According to PBEsol + Boltzmann transport with a constant mean free path, filled skutterudite LaOs4P12 in Im-3 (r2SCAN structure) (remark: the same calculation in r2SCAN missed its lab check) has an ordinary Hall effect (OHE) coefficient at 295 K (weak field, negative for electrons) of 9.08 ×10⁻¹⁰ m³/C. According to r²SCAN with spin–orbit coupling + Boltzmann transport with a constant relaxation time, orthorhombic GePtZr in #62 (r2SCAN-optimized geometry with lattice parameters b < a < c) (remark: the same calculation in r2SCAN missed its lab check on Hall coefficients for a constant mean free path; its Fermi surface is small, so slight doping could change this greatly) has an ordinary RH (B ∥ a, B → 0, 295 K) of -202 ×10⁻¹⁰ m³/C, an ordinary Hall effect (OHE) coefficient in a weak b-axis magnetic field at 295 K (negative for electrons) of 73.3 ×10⁻¹⁰ m³/C, a 295 K low-field ordinary Hall coefficient (B along c, electrons negative, holes positive) of 177 ×10⁻¹⁰ m³/C and an ordinary Hall effect (OHE) coefficient averaged over orientations at 295 K (weak field, negative for electrons) of 16.0 ×10⁻¹⁰ m³/C.